Q: What does HSE06 give for a Nb substitutional on Si in SrSiO₃ (Pm-3m) (site fraction 1/8)?
A: The calculated largest spacing between adjacent energy levels near the Fermi level is 2.707 eV, the calculated energy gap between occupied and unoccupied states is 1.603 eV, the net spin magnetization integrated over the cell is 1 μ_B and the largest atomic spin magnetic moment is 0.751 μ_B.

Task: estimate the PBEsol result for neutral interstitial H in RhCa₂N₂ (I4/mmm) (25-atom supercell, elemental reference states).
Answer: formation energy -0.49 eV

Task: estimate the optB88-vdW result for a neutral Al-site vacancy in AlSc₂Si₂ (Immm) (40-atom supercell, elemental reference states) (remark: doubtful: it includes the strain energy of another functional's geometry).
Answer: formation energy 1.54 eV

Task: estimate the PBEsol result for Sr3TiSnO7 (I4mm).
Answer: V/N 13.5 Å³ per atom

Task: estimate the EAM (force field) result for Co8Al (I4/mmm).
Answer: Hill-averaged shear modulus G_H 50.37 GPa, E_VRH 136.2 GPa, second-order elastic constant C11 242.9 GPa, second-order elastic constant C12 81.69 GPa, second-order elastic constant C13 136.4 GPa and second-order elastic constant C33 185.7 GPa

Task: estimate the PBEsol result for the (110) surface of InAl5 (P4/mmm) (8.3 Å film).
Answer: surface energy 0.85 J/m2

Task: estimate the r2SCAN result for a neutral Ag-site vacancy (next to 7 Ag and 6 Cu) in AlCu₆Ag₅ (Cm) (36-atom supercell, elemental reference states).
Answer: formation energy 1.09 eV

Q: What does HSE06 give for a Bi substitutional on Te (next to 3 Cd and 1 Mg) in ordered Mg₀.₂₅Cd₀.₇₅S₀.₇₅Te₀.₂₅ (Cm) (site fraction 1/4) (remark: doubtful: it includes the strain energy of another functional's geometry)?
A: The substitution energy is 2.22 eV.